DFT results

## ordered In1.5Al1.5NAs2 (P3m1), under 1 GPa pressure
PBEsol results
volume: 20.6 Å³/atom

## SSeW (Cm)
PET-MAD-S 1.6+D3(BJ) (machine-learned potential) results
volume: 19.4 Å³/atom

## LiBiO3 (lithium bismuthate) (R-3c), ε_biax = -3% in the (0001) plane
PBEsol results
volume: 11.6 Å³/atom

## ordered Zr0.5Ti0.5Si (Pmc2_1), ε_biax = -1.2% in the (001) plane
SevenNet-l3i5 (machine-learned potential) results
volume: 16.4 Å³/atom